Computed values

compound; case; method; transition-state Rh–O bond length for the bond being broken [Å]; magnitude of the TS imaginary frequency with the slab atoms held fixed [cm⁻¹]; net Bader charge of the adsorbate at the transition state [e]; ZPE correction to E_a,fwd [eV]
decomposition of adsorbed RhO(acac) to adsorbed Rh(acac) and an adsorbed O atom on Rh(211); acac: acetylacetonate; rev-vdW-DF2; 2.85; 166; -1.03; -0.01